Computed values

Compound; Symmetry; System; Functional; Remark; Result
SiO2/Si0.75Ge0.25(001) strained to Si; -; Si dangling bond (backed by two Si and one Ge, a centre of the Pb family) near the interface, 0.9 Å into the Si0.75Ge0.25 from interface 1, total charge 0, reaction: Si-H + H2O → Si-OH + H2; r²SCAN+rVV10 + transition-state theory with a kT/h prefactor; "one path at one site in one model; an end point may not be fully relaxed; not checked against measurements"; "log10(k_reverse [s⁻¹]) at 125 °C, incl. ZPE -9.6; log10(k_reverse [s⁻¹]) at 400 °C, incl. ZPE -0.2"
a 4-atom Ta cluster on bare Si(100), with buckled dimers (p(2×2)); -; lowest flat-lying form; r²SCAN+rVV10; "an atom lies within the surface; the flat form isn't level"; "shortest Ta-Ta distance in the cluster 2.66 Å; nearest-neighbour distance to surface Si 2.53 Å; cluster charge by Bader (QTAIM) partitioning 2.61 e; ms of the cluster (Hirshfeld, net) 1.3 μ_B; adhesion energy relative to the free cluster frozen in its supported geometry (positive = bound) 14.48 eV"
the 180° domain wall on (10-10) in wurtzite Al0.917Y0.083N; -; the zigzag inversion boundary IDB*, one random arrangement of 216 sites; LDA on r²SCAN+rVV10 geometries; not checked against measurements; "domain wall energy density 190 mJ/m²; average domain wall migration barrier per unit area for a one-step advance of a flat wall 505 mJ/m²"
the gas-phase reaction Mo(N(CH3)2)4 → Mo(CH3NCH2)(N(CH3)2)2 + HN(CH3)2; -; -; r²SCAN+rVV10//PBE0-D3(BJ); not checked against measurements; ΔHr(T = 298 K) 142.7 kJ/mol
OH-terminated α-cristobalite SiO2(101) bearing 4.9 single Si–OH groups per square nanometer; -; "surface O atom (bonded to Si, and to Al of the adsorbate; 0.3 Å below the adsorbate-free surface's top heavy atom) beside the adsorbed product of the step O-AlEt2* + NH3 → O-AlEt(NH2)* + C2H6 (earlier: AlEt3 monomer binds at O-H and loses Et as C2H6), coverage 0.61 per nm²"; HSE06 ΔSCF on r²SCAN+rVV10 geometries; "its lab check passed, but had no case like this; the product may have lower forms"; "O 1s XPS peak position on a binding-energy scale zeroed at the adsorbate-free surface's vacuum level and calibrated with one measured line 536.61 eV; binding energy offset of the oxygen 1s photoemission peak from the substrate's own peak -1.34 eV"
cleavage of the Si–O bond in Si(OH)3-OH by aqueous HF; -; 1 further explicit water, etchant at 1 mol/L, associative path; PBE0-D3(BJ)/SMD//B3LYP-D4; this method missed its lab check; "reactant-complex free energy at 25 °C, referenced to the free reactants 18.3 kJ/mol; relative Gibbs free energy of TS1 (Si-F bond forming and 2 H transfers, 25 °C, separated reactants set to zero) 81.1 kJ/mol; free energy of the adduct intermediate relative to the isolated reactants at 25 °C 24.0 kJ/mol; Gibbs energy of the Si–O cleavage transition state (TS2) at 25 °C measured from the reactants at infinite separation 24.9 kJ/mol; ΔG of the product complex vs. separated reactants (25 °C) -10.0 kJ/mol"
one HF molecule on free-standing monolayer h-BN with a ten-atom hole (two fused rings) whose 8 rim atoms each carry one H; -; the relaxed defect's two sides differ, and one is called the upper, in its physisorption well on the upper side; HSE06-D3(BJ) on r²SCAN+rVV10 geometries; -; calculated band gap at Γ for a periodic sheet of 94 atoms 5.43 eV
wurtzite AlN doped with 50% Lu on the cation sites; -; stress-free, one quasi-random Al24Lu24N48 cell, uniform polarization reversal through the layered hexagonal structure; HSE06 on r²SCAN+rVV10 geometries; not checked against measurements; barrier height for polarization switching 116.7 meV per formula unit
the reaction CCCHCO* → CHCC* + CO* on Ru(10-11); -; -; harmonic transition-state theory on RPBE//rev-vdW-DF2; -; "log10 k_fwd (s⁻¹) at 200 °C 11.2; log10 k_fwd (s⁻¹) at 300 °C 11.7; log10 k_fwd (s⁻¹) at 400 °C 12.0; log10 kb (s⁻¹ per site, unit coverages) at 300 °C 2.3"
pseudomorphic Rh overlayer on clean TaC(100); -; 1 monolayer; r²SCAN+rVV10; -; "workfunction 3.90 eV; minimum first-layer–substrate C distance 1.92 Å; mean Bader charge per first-layer atom -0.32 e; absolute Hirshfeld spin moment per atom of the top layer 0.00 μ_B; Ed − EF of the surface layer -1.78 eV"
Al(N)3 dangling-bond defect near the interfaces of Si3N4 with the polar faces of Al0.25Ga0.75N; -; 0.7 Å into the Al0.25Ga0.75N from interface 1, the metal face, (0001), of Al0.25Ga0.75N against Si3N4; HSE; one site in one model; "integrated spin density in charge state +1 0.00 μ_B; d(Al–N), shortest bond of the Al atom, q = +1 1.841 Å; IAO-based partial atomic charge on Al at total charge +1 1.14 e"
H* + MoBr2* → HBr* + MoBr* on Si-terminated Mo3Si(110); -; -; r²SCAN+rVV10//rev-vdW-DF2; "the same calculation in rev-vdW-DF2 missed its lab check; the top lies below the separated reactants or products"; activation energy relative to the separately adsorbed reactants 1.32 eV
bare RuAl(110); -; "surface Ru atom (bonded to 6 Al and 4 Ru, and to O of the adsorbate; 0.1 Å above the adsorbate-free surface's top heavy atom) beside intact adsorbed N2O, coverage 1.00 per nm²"; r²SCAN on r²SCAN+rVV10 geometries; at best metastable, as a reacted form is lower; "Ru Bader charge (ground state) -1.32 e; Bader charge on Ru in the core-hole state, including the charge of the hole -1.25 e"
H-covered AlN(000-1); -; reaction GaH(g) → GaH* (adsorption of a growth species), H on three top atoms in four, 1.00 nm² cell; r²SCAN+rVV10; charges from the smooth valence density; "Bader charge of the adsorbed Ga atom 0.41 e; Bader charge of the adsorbed H atom -0.52 e"
wurtzite-structure AlN alloyed with La at 25% cation-site occupancy, La atoms filling entire columns along c; -; stress-free, Al36La12N48 cell, uniform polarization reversal through the layered hexagonal structure; HSE06 on r²SCAN+rVV10 geometries; not checked against measurements; barrier height for polarization switching 311.7 meV per formula unit
3C-carborundum; F-43m; Ga(Si), charge -1, no free-carrier scattering, 1e20 defects/cm³; HSE06 (partly with r²SCAN force constants) + T-matrix and Boltzmann transport; "the same calculation in r2SCAN missed its lab check on dopants that give free carriers; the defect's scattering is probably a little low; may not be converged in the phonon mesh"; lattice thermal conductivity κL at 300 K including only the force-constant perturbation of the defect 439 W m-1 K-1
polar orthorhombic (Pca21) Hf0.5Zr0.5O2 with Y on 6.25% of the cation sites, Ga on 6.25% of the cation sites and compensating vacancies on 3.12% of the O sites; -; stress-free, one quasi-random Hf14Zr14Y2Ga2O62 cell, uniform polarization reversal with oxygen crossing the cation planes, through Pbcm; HSE06 on r²SCAN+rVV10 geometries; not checked against measurements; barrier height for polarization switching 170.2 meV per formula unit
W; Im-3m; free-standing 1.35 nm thick (110) film, 6 atomic layers, 300 K, current along [001]; PBEsol + non-self-consistent spin-orbit coupling on rescaled r²SCAN geometries; not checked against measurements; "ballistic conductance per width G/W at -0.2 eV relative to the Fermi level 18.5 G₀/nm; ballistic conductance per width G/W at -0.1 eV relative to the Fermi level 18.4 G₀/nm; ballistic conductance per width G/W at +0.1 eV relative to the Fermi level 19.6 G₀/nm; ballistic conductance per width G/W at +0.2 eV relative to the Fermi level 21.0 G₀/nm"
an adlayer of atomic F on Rh(211); -; 1.07 nm² cell; optB88-vdW//rev-vdW-DF2; "the surface itself rearranges; may be far too high, as forms that rebuild the surface were set aside"; integral formation energy per adsorbate at 22.5 nm⁻², referred to gaseous F2 -2.04 eV
bare C54 TiSi2(001) surface; -; "reaction Ru(tmm)(CO)3 → Ru(tmm)(CO)2* + CO* (Ru(tmm)(CO)3 = tricarbonyl(trimethylenemethane)ruthenium) at a full inhibitor layer of aniline (bound by aniline → C6H6N* + H*; 4.5 per nm²), less one molecule per cell,, 1.57 nm² cell"; rev-vdW-DF2//r²SCAN+rVV10; "not checked against measurements; a spectator ligand has slipped on or left its metal; other bonds change too; the inhibitors move aside, over an unknown barrier; the slab has a lower form"; reaction energy to the adsorbed products, relative to the separated reactants 0.53 eV
the gas-phase dissociative ionization e⁻ + GeMe3(vinyl) → GeMe2(vinyl)⁺ + CH3 + 2 e⁻; -; -; r²SCAN-D4//ωB97X-D3(BJ); not checked against measurements; thermochemical reaction threshold ΔE(0 K) 9.39 eV
hexagonal AgLuSi; P-62m; r2SCAN structure; HSE; -; mean Fermi velocity vF 4.26 ×10⁵ m/s
removal of one fluorine atom from an isolated FeF2(CO) molecule to leave FeF(CO); -; -; B2GP-PLYP-D3(BJ)//ωB97X-D3(BJ); "not checked against measurements; spin-contaminated"; BDE at 0 K 4.64 eV
gas-phase reaction InMe2(tBu) → InMe2 + tBu; -; -; a collision-limit estimate on r²SCAN-D4//PBE0-D3(BJ); not checked against measurements; "log10 of an upper bound on the high-pressure rate constant in s⁻¹ at 200 °C -1.0; log10 of an upper bound on the high-pressure rate constant in s⁻¹ at 300 °C 2.5; log10 of an upper bound on the high-pressure rate constant in s⁻¹ at 400 °C 5.0"
reaction Ni(dmap)2(g) + SiH3N(CH3)2(g) → NiSi(s) + 2 CH3N(CH3)CH2C(CH3)O(g) + CH3NCH2(g) + 3 H2(g); -; dmap: 1-dimethylamino-2-propoxide; ωB97M-V with measured sublimation enthalpies and rev-vdW-DF2's formation energy of the solid; this method missed its lab check; reaction enthalpy at 298 K 0.92 eV
reaction MgF(NH2)(g) + e⁻ → Mg(NH2)(g) + F⁻(g); -; -; B2GP-PLYP-D3(BJ)//ωB97X-D3(BJ); not checked against measurements; thermochemical reaction threshold ΔE(0 K) 2.68 eV
substrate-free Hf0.5Zr0.5O2 film with a thickness of 5 cation layers, cut parallel to the (111) plane of the polar Pca21 crystal; -; polar axis c, Hf and Zr in alternate planes, bare; r²SCAN+rVV10; "not checked against measurements; the k-mesh can miss a band edge"; "depth of the bulk conduction band minimum below the vacuum level of the positive polar face 1.81 eV; Eea relative to the bulk conduction-band edge (negatively polarised face) 3.71 eV"
amorphous mixed oxide of indium, gallium and zinc in the atomic proportions 1:3:6; -; O atom (bonded to 3 Ga and 1 Zn at 1.83 to 2.11 Å), defect-free, quenched sample 2; r²SCAN with semicore states; "such values missed their lab check; a learned potential made the glass"; ¹⁷O NMR quadrupolar coupling parameter C_Q 2.78 MHz
polar orthorhombic ZrO2 (space group 29) with cation-site Gd at 6.25% and compensating O vacancies on 1.56% of the O sublattice; -; (111) film at -2% biaxial strain, one quasi-random Zr30Gd2O63 cell; r²SCAN; "not checked against measurements; the polar phase is strongly distorted"; "a-axis lattice constant 5.209 Å; b lattice parameter 5.098 Å; cell parameter c 5.146 Å"
a free-standing (-111) film of 5 cation layers cut from monoclinic (P21/c) ZrO2; -; with 4 HF taken up on each face per 44 Å² cell; one-shot HSE06 on r²SCAN+rVV10 orbitals and geometries; "not checked against measurements; sensitive to the arrangement of H"; ionisation energy minus that of the adsorbate-free film (taken from the bulk valence band edge, mean of both sides) -0.42 eV
pseudomorphic Nb on single-layer WSe2; -; -; r²SCAN+rVV10; -; "minor principal misfit strain against its own bcc (110) (+ tensile, − compressive) 0.2 %; higher principal in-plane strain of the film from lattice mismatch, relative to its own bcc (110) (tensile > 0) 22.7 %; biaxial strain ε vs. fcc (111) at equal volume per atom (tensile > 0) 12.4 %"
reaction SiCl2CH3* → SiClCH3* + Cl* on Si-terminated ZrSi2(021) (axes c < a < b); -; -; optB88-vdW//rev-vdW-DF2; "the same calculation in rev-vdW-DF2 missed its lab check; the barrier may be too low, as DFT didn't follow the whole path"; activation barrier relative to the adsorbed reactant 0.47 eV